Compound & Space group & Case & Method & Result \\
\hline
Cs$_{4}$Rb$_{4}$TeSe$_{3}$ & I4mm, tetragonal & - & r2SCAN & bulk modulus 14 GPa \\
La$_{4}$Ni$_{3}$Sb$_{8}$ & P$\bar{4}$m2, tetragonal & - & HSEsol & density of states within about 0.4 eV of the Fermi level 0.449 states/eV per atom \\
Sc$_{2}$RuCo(110) surface & Fm$\bar{3}$m, cubic & 4.4 Å thick film & HSE12s & work function 3.32 eV \\
LiSn$_{3}$BiTe$_{5}$(11$\bar{2}$0) surface & R3m, rhombohedral & 8.8 Å thick film & r2SCAN & surface energy 0.24 J/m2 \\